{"formula": "Sr2Cu2SiGe", "sg": "Pmm2", "xc": "PET-OMat-S (machine-learned potential)", "bulk modulus [GPa]": 50}